| crystal | symmetry | case | functional | result |
|---|---|---|---|---|
| tetragonal Sr3CaF8 | No. 139 | Ca-site Na, 1 of 4 replaced | SevenNet-0 (machine-learned potential) | substitution energy E_sub 5.18 eV |
| monoclinic HfZrS2Se2 | No. 11 | ultrathin sheet, 1 layer thick | HISS | electron affinity χ 5.01 eV |